| formula | symmetry | system | theory | result |
|---|---|---|---|---|
| cubic RuTe2 | - | temperature: 600 | a constant relaxation time in r2SCAN with spin-orbit coupling | Seebeck coefficient α (no doping, 600 K) -157 uV/K |
| BiSb3Te6 | R-3m | temperature: 600, bands: hse06 | Boltzmann transport at a constant relaxation time (r2SCAN's bands fitted to HSE06's, with spin-orbit coupling) | Seebeck coefficient α (no doping, 600 K) 102 uV/K |
| Bi2Te3 | Fddd | temperature: 600, bands: hse06 | Boltzmann transport at a constant relaxation time (r2SCAN's bands fitted to HSE06's, without spin-orbit coupling) | Seebeck coefficient α (no doping, 600 K) -516 uV/K |
| Ba3Bi4 intermetallic | Fdd2 | temperature: 600, bands: hse06 | Boltzmann transport at a constant relaxation time (r2SCAN's bands fitted to HSE06's, with spin-orbit coupling) | Seebeck coefficient α (no doping, 600 K) -59 uV/K |
| HgGeS | P21/m | temperature: 600, bands: hse06 | Boltzmann transport at a constant relaxation time (r2SCAN's bands fitted to HSE06's, with spin-orbit coupling) | Seebeck coefficient α (no doping, 600 K) 23 uV/K |
| tungsten silicide (WSi) | P-6m2 | - | Boltzmann transport at a constant relaxation time (r2SCAN's bands fitted to HSE06's, with spin-orbit coupling) | Seebeck coefficient α (no doping, 600 K) 13 uV/K; inertial (conductivity) effective mass at 600 K with 10²⁰ electrons/cm³ 0.77 m_0; CRTA Seebeck coefficient α at an n-type carrier density of 10²⁰ cm⁻³ and 600 K 13 uV/K; transport effective mass of holes for p = 10²⁰ cm⁻³ at 600 K 0.38 m_0; S (p-type, 10²⁰ cm⁻³, 600 K, constant τ) 13 uV/K; n-type Nv*K* at 600 K and a carrier density of 10²⁰ cm⁻³ 2.3 |
| Sb2Se3 | P-3m1 | temperature: 600, bands: hse06 | Boltzmann transport at a constant relaxation time (r2SCAN's bands fitted to HSE06's, with spin-orbit coupling) | Seebeck coefficient α (no doping, 600 K) -92 uV/K |
| trigonal GeSb2Te4 | - | temperature: 600, bands: hse06 | Boltzmann transport at a constant relaxation time (r2SCAN's bands fitted to HSE06's, with spin-orbit coupling) | Seebeck coefficient α (no doping, 600 K) 54 uV/K |
| bismuth cadmium telluride (Bi2CdTe4) | R-3m | temperature: 600, bands: hse06 | Boltzmann transport at a constant relaxation time (r2SCAN's bands fitted to HSE06's, with spin-orbit coupling) | Seebeck coefficient α (no doping, 600 K) -138 uV/K |
| SnSb2Te4 | R-3m | temperature: 600, bands: hse06 | Boltzmann transport at a constant relaxation time (r2SCAN's bands fitted to HSE06's, with spin-orbit coupling) | Seebeck coefficient α (no doping, 600 K) 81 uV/K |